Calculated properties

We ran PET-OMat-S (machine-learned potential) on the (001) surface of ScNi2Ge3 (I4/mmm) (11.9 Å film) and found that its surface energy σ is 1.06 J/m².
When the (10-10) surface of hexagonal La2Pd3Zn6 (P-62m, #189) (19.8 Å film) is calculated with r²SCAN, the surface energy σ is 1.12 J/m².